Computed values

We ran PET-OMat-S (machine-learned potential) on SnCuZr in P-6m2, no. 187 and found that its volume per atom is 19 Å³ per atom.